Computed values

HgSnS2 (space group P4mm); rev-vdW-DF2; density 6.441 g/cm³; mean distance to the nearest neighbour 2.639 Å; lattice constant a 5.117 Å; lattice constant c 3.775 Å; mean distance from the Hg site to its 4 nearest neighbours 2.564 Å